DFT results

At the HSE06@PBE level, ordered Ta1.5Nb0.5O5 (Pm, monoclinic) (+3% shear strain between [100] and [001]) shows a computed band gap of 4.0 eV. According to PET-OMat-S (machine-learned potential), Al6NbTi (C2/m, monoclinic) has a volume of 16 Å³ per atom. According to WC, KLiNb2O6 (R3m) (R3m order with 70% unlike pairs) (remark: doubtful: it includes the strain energy of another functional's geometry) has a formation energy of -2.4 eV per atom. According to DFT (PBEsol), Cr2LaB6 (Immm, orthorhombic) has a density of states within about 0.2 eV of the Fermi level of 0.435 states/eV per atom. At the MACE-MPA-0 (machine-learned potential) level, CuPt-ordered Ga0.5Al0.5As (R3m, rhombohedral) (at 3 GPa) shows a volume of 23 Å³ per atom. According to WC, Ni2PdPtGe4 (Pm, monoclinic) (remark: doubtful: it includes the strain energy of another functional's geometry) has a formation energy of -0.4 eV per atom. According to DFT (PBE), CuAl (P-6m2, hexagonal) has a formation energy of -0.1 eV per atom. Measurements on CuAl (C2/m) find a formation enthalpy of -9.8 kcal/mol (298 K). At the DFT (PBE) level, CsRbMg2Cl6 (P-6m2) (-1% biaxial strain in the (0001) plane) shows a volume of 29 Å³ per atom.